Calculated properties

- the gas-phase dissociative electron attachment e⁻ + GaMe2(SH) → GaMe2⁻ + SH: r²SCAN-D4//ωB97X-D3(BJ) (remark: not checked against measurements) thermochemical reaction threshold ΔE(0 K) 2.86 eV
- amorphous In-Ga-Zn oxide (In:Ga:Zn = 3:2:1), O atom (bonded to 3 In; to 3 In and 1 Ga without the defect; 3.63 Å from the defect) at an O vacancy (charge +2; the missing O was bonded to 2 In and 1 Ga; nearest metals In at 2.2 Å, Ga at 2.3 Å, In at 2.6 Å, In at 3.0 Å and Ga at 3.4 Å): HSE06 on r²SCAN geometries (remark: such values missed their lab check; a learned potential made the glass; the sign means little, as η is near 1) nuclear quadrupole coupling constant C_Q of ¹⁷O 4.68 MHz
- gas-phase reaction Zr(MeCp)(OtBu)3 → Zr(MeCp)(OtBu)2 + OtBu: PBE0-D3(BJ) Zr-L bond length in the reactant (L = leaving ligand, bound through O) 1.937 angstrom, sum of Wiberg-Mayer bond orders to the leaving ligand 0.95, relaxed force constant of the cleaved bond, before cleavage 302 N/m, Σq_Bader over the atoms of the leaving ligand, reactant state -0.66 e, bond snapping energy (electronic, unrelaxed fragments) 492 kJ/mol
- hydroxylated m-ZrO2(-111) at a bridging OH coverage of 4.5 nm⁻², O atom (bonded to H and C, and to Zr of the surface; donating an H bond to O) of intact adsorbed hexafluoroacetylacetone (enol), coverage = 0.75/nm2: r²SCAN+rVV10 (remark: at best metastable, as a reacted form is lower; a bond of the surface opens) O–H bond length 1.02 angstrom, O–C bond length 1.35 angstrom, O–Zr bond length to the surface 2.64 angstrom, H···O hydrogen-bond length (as donor) 1.55 angstrom, height along the surface normal, measured from the adsorbate-free slab's topmost heavy atom 0.9 angstrom
- gaseous InF2I: r²SCAN+rVV10 E(dimer) − 2E(monomer), per dimer -2.15 eV
- gas-phase abstraction MoH2Cp2 + CH3 → MoHCp2 + CH4: transition-state theory with Eckart tunneling on ωB97M-V//ωB97X-D3(BJ) (remark: not checked against measurements) log10 of the ratio of reaction rate to collision rate at 100 °C in the high-pressure limit -4.0, log10 of the ratio of reaction rate to collision rate at 200 °C in the high-pressure limit -3.8, log10 of the ratio of reaction rate to collision rate at 300 °C in the high-pressure limit -3.6, log10 of the ratio of reaction rate to collision rate at 400 °C in the high-pressure limit -3.5
- gaseous OsCl⁻, quintet, anion of: osmium monochloride: r²SCAN-D4//ωB97X-D3(BJ) (remark: the triplet is spin-contaminated, so the true gap may differ much) electronic energy of the triplet state with respect to the quintet state 0.61 eV
- amorphous indium gallium zinc oxide with an atomic ratio of In:Ga:Zn = 2:1:1, In atom (neighbours O at 2.07, 2.09, 2.10, 2.17 and 2.38 Å; nearest metal Ga at 3.17 Å; 2.52 Å from the defect) at an O vacancy (charge +1; the missing O was bonded to 2 In and 2 Zn; nearest metals Zn at 1.9 Å, Zn at 2.0 Å, In at 2.4 Å, In at 2.5 Å and Ga at 3.3 Å): HSE06 on r²SCAN geometries (remark: a learned potential made the glass; it may ionize in a larger cell; this form is never the stable one in HSE06) atomic s spin population ρ_s in the PAW sphere 0.008 electrons, p-projected spin density integrated over the atomic PAW sphere 0.000 electrons, d contribution to the atomic spin moment inside the PAW sphere 0.000 electrons
- amorphous In-Ga-Zn oxide (In:Ga:Zn = 10:1:1), O atom (bonded to 2 In and 1 Ga at 1.82 to 2.10 Å), defect-free, quenched sample 2: LAK on r²SCAN geometries (remark: such values missed their lab check; a learned potential made the glass) nuclear quadrupole coupling constant C_Q of ¹⁷O 4.66 MHz
- O vacancy with 2 added H near the a-SiO2/a-InGaZnO4 interface (model 2), distance from interface 1 into the amorphous InGaZnO4: 2.3 Å: TASK (remark: one site in one model; shallow levels aren't counted; the passivant doesn't stay bonded at the defect; the defect moves or rebonds away from this site; its depth differs with its charge) most stable defect charge state with the Fermi energy at the amorphous InGaZnO4 valence-band edge 4 e, stable defect charge for the Fermi level at the bottom of the conduction band of amorphous InGaZnO4 0.00 e
- adsorbate-free W(100), one impact of a neutral 8 eV He atom, incident along the normal, on a line that passes 1.45 Å from W at the top and 1.70 Å from W at the top, slab at 0 K: r²SCAN molecular dynamics (remark: not checked against measurements; one trajectory, not a mean) number of substrate bonds left broken 0.00
- reaction (Cp)* → CHCHCHCHCH* on Si-terminated TaSi2(10-12): RPBE//rev-vdW-DF2 barrier height from the adsorbed reactant to the transition state 1.18 eV
- rutile SnO2 (P42/mnm), interstitial Na, with the pure elements as reservoirs: rev-vdW-DF2 with HSE06 band edges (remark: a lower state may be missing; not checked against measurements) defect formation energy at mid-gap -0.70 eV, defect charge state q (E_F at midgap) 1 e
- gas-phase reaction SbH2(SiH3) → SbH2 + SiH3: a collision-limit estimate on ωB97M-V//PBE0-D3(BJ) (remark: not checked against measurements) upper-bound log10 k(p→∞) at 200 °C, with k in s⁻¹ -9.3, upper-bound log10 k(p→∞) at 300 °C, with k in s⁻¹ -4.7, upper-bound log10 k(p→∞) at 400 °C, with k in s⁻¹ -1.4
- Pca2₁ ZrO2 with 6.25% Ce on the cation sites, ε = 0% (biaxial), (001) film, Zr30Ce2O64 SQS supercell, uniform P reversal, spacer and polar layers trading places: r²SCAN+rVV10 (remark: this method missed its lab check; real films switch at far lower fields) intrinsic E_c from the steepest slope of the path (forward) 8.8 MV/cm, intrinsic coercive field from max. dE/dP along the path, backward switching 8.5 MV/cm
- Cu(111) (clean surface), reaction [C2H5O]* + HfCp(NMe2)3 → NMe2* + [C2H5O]Hf(C5H5)(NMe2)2 (HfCp(NMe2)3 = (cyclopentadienyl)tris(dimethylamido)hafnium) at a full inhibitor layer of ethanol (bound by EtOH → C2H5O* + ½ H2; 4.7 per nm²), 1.48 nm² supercell: r²SCAN+rVV10 (remark: not checked against measurements) adsorbed-product state energy with respect to the isolated reactants 0.07 eV
- perovskite CaTiO3 with 7 Ti replaced by Zr in a supercell of 8 formula units, one special quasirandom structure, stress-free geometry, space group P-1, pseudocubic a ≤ b ≤ c, mechanically clamped single domain at 0 K: LDA (remark: the same calculation in r2SCAN+rVV10 missed its lab check; r2SCAN+rVV10 overestimates undoped CaTiO3's permittivity) smallest principal component of the static permittivity tensor 39.9, middle eigenvalue of ε_static 42.5, largest eigenvalue of the static dielectric tensor 76.3
- glassy Ga2O3, O atom (bonded to 3 Ga; 2.42 Å from the defect) at an O vacancy holding one H (charge +1; as H on metal; the missing O was bonded to 3 Ga; nearest metals Ga at 1.8 Å, Ga at 2.0 Å, Ga at 2.3 Å, Ga at 3.1 Å and Ga at 3.2 Å): r²SCAN (remark: such values missed their lab check; a learned potential made the glass) nuclear quadrupole coupling constant C_Q of ¹⁷O 4.03 MHz, EFG asymmetry parameter η 0.49
- amorphous SiO2 with 4.1 OH per nm², reaction O-H* + Hf(NEtMe)4 → O-Hf(NEtMe)3* + HNEtMe (Hf(NEtMe)4 = tetrakis(ethylmethylamido)hafnium) at a full inhibitor layer of bis(dimethylamino)dimethylsilane (bound by SiMe2(NMe2)2 + H* → SiC4H12N* + C2H7N; 2.1 per nm²), 1.45 nm² cell: rev-vdW-DF2//r²SCAN+rVV10 (remark: not checked against measurements; from a constrained structure, not a true saddle; one patch of a glass that a learned potential made; the slab has a lower form) TS energy relative to separated reactants 0.23 eV, E_a from the adsorbed state 0.96 eV
- Pca2₁ HfO2 with 6.25% Y on cation sites, compensated by vacancies on 1.56% of O sites, (001) film, -2% epitaxial strain, one Hf30Y2O63 SQS supercell: r²SCAN+rVV10 effective CN of Y 6.3, mean bond length around Y 2.237 angstrom, effective CN of Hf 6.7, mean bond length around Hf 2.114 angstrom, effective CN of O 3.4, mean bond length around O 2.117 angstrom
- amorphous Al2O3 with 7.2 F per nm², surface Al atom (bonded to F and 4 O, and to O of the adsorbate; 1.7 Å below the adsorbate-free surface's top heavy atom) beside intact adsorbed H2O, coverage 0.90 per nm²: r²SCAN+rVV10 (remark: one small patch, and a learned potential made the glass; the surface is metastable, as it has a lower form; a bond of the surface opens) Al–F bond length 1.82 angstrom, minimum Al–O bond length 1.83 angstrom, largest bonded Al–O distance 2.13 angstrom, distance from surface Al to the bonded O atom of the adsorbate 1.95 angstrom
- OSG (SiCOH) with one methyl group per Si atom (modeled as Si22C22O33H66), reaction Si-O + NH3 → Si-NH2 + H-O of one molecule with one Si-O bond, at one Si–O–Si linkage of 140°, 1.63 Å breaking bond selected for a low-energy saddle point, target Si bonded to 3 O and 1 C, leaving O to 2 Si: r²SCAN+rVV10 (remark: this method missed its lab check on reaction energies; the glass is a bond-switching model) reaction energy relative to the gas-phase molecule and the pristine glass (negative = exothermic) 0.27 eV
- gas-phase dissociative electron attachment e⁻ + BMe2(OMe) → BMe2⁻ + OCH3: B2GP-PLYP-D3(BJ)//ωB97X-D3(BJ) (remark: not checked against measurements) thermochemical reaction threshold ΔE(0 K) 5.85 eV
- single tungsten atom on free-standing graphene with a V2(555-777) defect, adatom at its binding site: r²SCAN+rVV10 (remark: this method missed its lab check) distance from the sheet's mid-plane 1.01 angstrom
- CO adsorbed on Ir(111) already carrying 3.9 CH adsorbates per square nanometre, surface cell area 1.03 nm²: r²SCAN+rVV10//rev-vdW-DF2 (remark: the same calculation in rev-vdW-DF2 missed its lab check on clean surfaces) ΔE_ads (negative for stable adsorption) -2.24 eV, adsorption energy difference from the bare surface (positive if weaker) 0.18 eV
- an O vacancy near the interface of amorphous HfO2 on monolayer WS2, 6.1 Å into the amorphous HfO2 from interface 1, at a site bonded to 3 Hf: r²SCAN+rVV10 (remark: one site in one model; one charge is only metastable; includes a wider rearrangement of the stack; not converged with the cell's size; a lower structure may be missing; the same calculation in HSE06 missed its lab check) E(+2/+1) − E_v, 1L-WS2 2.31 eV, E(+2/0) − E_v, 1L-WS2 2.37 eV
- the aqueous cleavage of the B-O bond of [BF2(OH)-OH]⁻ by HF, 3 further explicit waters, etchant at 1 mol/L, dissociative path: PBE0-D3(BJ)/SMD//B3LYP-D4 (remark: this method missed its lab check; rough, as its top isn't a saddle) Gibbs free energy barrier at 25 °C (largest rise from the reactants or any preceding minimum) 60.9 kJ/mol, base-10 logarithm of the per-bond Eyring rate in s⁻¹ at 25 °C and an etchant concentration of 1 mol L⁻¹ 2.1
- thermal ALD of Al3Sc on Al/Sc-terminated Al3Sc(111) from ScCp2Cl, then Al(C2H5)3, doses: 10 Pa for 2 s then 100 Pa for 10 s, with 5 s purges: a mean-field microkinetic model on r²SCAN+rVV10//rev-vdW-DF2 (worse than guessing on published processes) (remark: this model missed its lab check; the model has no sink for the precursor's carbon, so any that stays limits growth; no growth of Al3Sc, with solid C favoured; that may be false, as this functional puts deposition too far uphill) net GPC (Al, 400 °C) 0.00 atoms/nm², net GPC (Sc, 400 °C) 0.00 atoms/nm²
- Pca2₁ HfO2 with 12.5% Fe on cation sites, compensated by vacancies on 3.12% of O sites, fully relaxed, single Hf28Fe4O62 SQS: HSE (remark: not checked against measurements) calculated band gap (counting any defect levels) 3.60 eV
- 8-formula-unit anatase TiO2 supercell with 1 Hf substituted for Ti, (101)-oriented film under 0% biaxial strain, space group P-42m, axes of the ideal anatase cell, single domain, 0 K, constant strain: LDA (remark: the same calculation in r2SCAN+rVV10 missed its lab check; r2SCAN+rVV10 missed a lab check of how strain shifts anatase's soft mode) change in out-of-plane polarization from 0 to 1 MV/cm, for the softer sign of the field 4.82 μC/cm2, stored energy density at an out-of-plane field of 1 MV/cm in the softer direction 2.38 J/cm³
- CHNC on a ScSi(010) surface terminated by both Sc and Si atoms (indexed with c < a < b): rev-vdW-DF2 (remark: the program warned about an electronic state) shortest C–Sc bond length between adsorbate and surface 2.22 angstrom, shortest N–Sc bond length between adsorbate and surface 2.36 angstrom, r_max(C–N), adsorbate-internal bonds 1.35 angstrom, d(C–H) in the adsorbate 1.11 angstrom
- a-HfO2 with an OH site density of 6.7 sites/nm², reaction O-[C5H13O2Si]* + Hf(NEtMe)4 → O-Hf(NEtMe)3* + [C5H13O2Si]NEtMe* (Hf(NEtMe)4 = tetrakis(ethylmethylamido)hafnium) at a full inhibitor layer of trimethoxy(propyl)silane (bound by Si(nPr)(OMe)3 + H* → SiC5H13O2* + CH4O; 2.5 per nm²), less one molecule per cell,, 1.19 nm² supercell: rev-vdW-DF2//r²SCAN+rVV10 (remark: not checked against measurements; one patch of a glass that a learned potential made; other bonds change too) adsorbed-product state energy with respect to the isolated reactants 0.01 eV